the reactant complex of the gas-phase reaction MoH2Cp2 + SiF(OSiH3)3 → MoHCp2F + SiH(OSiH3)3, singlet; second reactant: a molecular model of a fluoride; surface modeled: silica by ωB97X-D3(BJ) → r(Si–H) for the bond made in the reaction 3.02 angstrom, Mayer bond order (MBO) of the Si–H bond created during the reaction 0.02
the reaction RuO(Me-amd)* → RuO* + Me-amd* on Ru(0001), Me-amd: N,N'-dimethylacetamidinate by r2SCAN+rVV10//rev-vdW-DF2 (remark: this method puts whole depositions too far uphill) → energy of reaction with all species adsorbed separately 0.19 eV
amorphous multicomponent oxide with In, Ga and Zn cations in a mole ratio of 2:2:1, Zn atom (bonded to 4 O; to 5 O without the defect; 3.96 Å from the defect) at interstitial H (charge -1; as a hydroxyl; nearest metals Ga at 2.3 Å, In at 2.6 Å, In at 2.7 Å, Ga at 2.7 Å and In at 2.9 Å) by DFT-r2SCAN (remark: not checked against measurements; a learned potential made the glass; the structure isn't a minimum in HSE06; metals trap two of the electrons, and in HSE06 such forms are almost never as stable as charge +1; without the cell's charged background, about 0.2 eV higher per unit of positive charge; with the core hole its sign may differ) → initial-state ΔBE(Zn 1s) vs. the Zn mean in the defect-free film 0.07 eV, defect-induced initial-state shift in the Zn 1s binding energy of the same atom 0.14 eV
gas-phase dissociative ionization e⁻ + 2-C4F6 → CF3CCCF2⁺ + F + 2 e⁻, parent molecule: hexafluoro-2-butyne by PBE0-D3(BJ)//ωB97X-D3(BJ) → thermochemical onset at 0 K 13.36 eV